Simulation summary

According to HISS, the point defect Si_Ge (site 1 of 3) in lanthanum copper manganese germanide La₂Cu₃MnGe₄ [C222] (site fraction 1/12) has a density of states within about 0.4 eV of the Fermi level of 0.206 states/eV per atom, a spin polarisation near the Fermi level of 18.10 %, a net spin moment of the cell of 12.66 μB and a largest spin moment on one atom of 4.321 μB.

According to PBEsol, the point defect Ir_Ni in intermetallic Ti₂Ni [Fd3̄m] (site fraction 1/8) has a density of states within about 0.4 eV of the Fermi level of 1.403 states/eV per atom.

At the PBEsol level, AlGa₅N₃As₃ [P3m1] shows a density of states within about 0.4 eV of the Fermi level of 0.113 states/eV per atom.

According to HSE06, L12 AlPt₃ has a density of states within about 0.4 eV of the Fermi level of 0.481 states/eV per atom.

According to PBEsol, intermetallic Ti₅In₃ [Cmmm] has a density of states within about 0.4 eV of the Fermi level of 1.218 states/eV per atom.

At the PBEsol level, the point defect V_Mg⁰ in intermetallic MgLaAu₄Zn₂ [R3̄m] (supercell size: 32 atoms) shows a density of states within about 0.4 eV of the Fermi level of 0.430 states/eV per atom.

At the LDA level, the point defect V_Sc⁰ (4-fold site) in scandium indium nitride Sc₂InN [Cmcm] (supercell size: 32 atoms) shows a density of states within about 0.4 eV of the Fermi level of 0.522 states/eV per atom.

According to PBEsol, the point defect La_Lu in lutetium copper silicide LuCuSi [P6₃/mmc] (site fraction 1/8) has a density of states within about 0.4 eV of the Fermi level of 0.396 states/eV per atom.

At the rev-vdW-DF2 level, Sc2AsTe [R-3m] shows a density of states within about 0.4 eV of the Fermi level of 0.478 states/eV per atom.

According to SCAN, the point defect Hᵢ⁰ in GeSi₄C₂ [Cm] (supercell size: 42 atoms) has a density of states within about 0.4 eV of the Fermi level of 0.126 states/eV per atom.

At the SCAN+rVV10 level, the point defect V_La⁰ in intermetallic LaScAl₂ [Fm3̄m] (supercell size: 32 atoms) shows a density of states within about 0.4 eV of the Fermi level of 0.608 states/eV per atom.

At the PBEsol level, the yttrium cobalt phosphide YCo₂P₂ [P3̄m1] shows a density of states within about 0.4 eV of the Fermi level of 0.661 states/eV per atom.